Simulation summary

## Hf2Fe7 [#12]
DFT-r2SCAN results
μ_Hf: -0.46 μB

## Ba2YCu2F11 [P32]
r2SCAN shifted to the HSE06 gap results
energy at which direct absorption first reaches 1 per micrometre: 4.92 eV
calculated onset energy in excess of the band gap Eg: 0.00 eV
energy at which direct absorption first reaches 10 per micrometre: 6.12 eV
direct contribution to the absorption coefficient at 589 nm: 0.00 per μm
ideal PCE at 0.5 μm absorber thickness (direct transitions only): 0.0 %

## MoF4 [Fmmm]
r2SCAN+U+rVV10 results
mean Mo spin magnetic moment including the spin polarization it induces: 2 μB

## HgV2(P2O7)2 [#2]
DFT-HSE06 results
maximum absolute local magnetic moment on V (atomic-sphere integration): 1.54 μB

## CaAuInGa [#12]
DFT-r2SCAN results
NN Au–Ga separation: 2.68 Å
NN In–Ga separation: 2.85 Å
NN Ca–Au separation: 3.05 Å

## AcCO [#12]
DFT-r2SCAN results
ΔEf: -2.1 eV atom⁻¹

## Sr3Mg7Au4 [#12]
DFT-r2SCAN results
ΔEf: -0.5 eV atom⁻¹

## CuBSe2 [#33]
DFT-r2SCAN results
splitting of the top two valence bands: 0.11 eV